Compound & Symmetry & Method & Calculated bandgap energy [eV] \\
\hline
BaSr2Sn3O9 & P4/mmm & DFT (PBEsol) & 1.10 \\